First-principles data

We ran r2SCAN on Mg2GaIn3O8 (R3m) and found that its optical absorption threshold at 10 per micron is 3.896 eV, its reflectance R at λ = 589 nm is 11.04 %, its index of refraction at 589 nm is 1.995, its k (589 nm) is 0.001, its index of refraction at 193 nm is 2.106 and its k (193 nm) is 0.538.